{"formula": "Ir4Mg3Sn", "sg": "Im-3m", "xc": "DFT (r2SCAN)", "formation energy [eV atom⁻¹]": -0.42}
{"formula": "Pd5SnSi", "sg": "P4/mmm", "xc": "DFT (r2SCAN)", "formation energy [eV atom⁻¹]": -0.61}
{"formula": "GaO3Si", "sg": "C2/c", "xc": "r²SCAN+rVV10", "formation energy [eV atom⁻¹]": -2.37}
{"formula": "BiGd3Mo6O24", "sg": "P1", "xc": "DFT (r2SCAN)", "formation energy [eV atom⁻¹]": -2.50}
{"formula": "CrThSbO6", "sg": "P-31c", "xc": "r²SCAN+U", "formation energy [eV atom⁻¹]": -2.74}
{"formula": "Se5Ti", "sg": "Cmcm", "xc": "r²SCAN+D4", "formation energy [eV atom⁻¹]": -0.65}
{"formula": "calcite-type FeBO3", "sg": "R-3c", "xc": "hybrid DFT (HSE06)", "formation energy [eV atom⁻¹]": -2.12}
{"formula": "In3La7", "sg": "Cmmm", "xc": "r²SCAN+rVV10", "formation energy [eV atom⁻¹]": -0.42}